Computed values

Calculations on a nearest-neighbor Al_Zr–Ta_Zr pair in monoclinic O2Zr (charge +1, spin 1/2, about C1 symmetry, nucleus: Zr with 7 O at 2.04 to 2.31 Å, 2.31 Å from the atom with the most spin) with r2SCAN on HSE06 geometries (remark: a lower, rearranged state exists; the isotropic part is numerically unsure by about 3 MHz; the isotropic part lacks core polarization; in a test radical the isotropic part was over 25% off the all-electron value) yield an isotropic component of the ⁹¹Zr hyperfine tensor of 8.76 MHz.

With HSE, we obtain for a nearest-neighbor Al_Zr–W_Hf pair in HfO4Zr (space group Pc) (polar orthorhombic phase, Hf and Zr in alternate (001) planes, charge +2, spin 1/2, about C1 symmetry, nucleus: Zr with 7 O at 2.05 to 2.53 Å, 2.53 Å from the atom with the most spin) (remark: the isotropic part is numerically unsure by about 3 MHz; the isotropic part lacks core polarization) an isotropic component of the ⁹¹Zr hyperfine tensor of 4.10 MHz.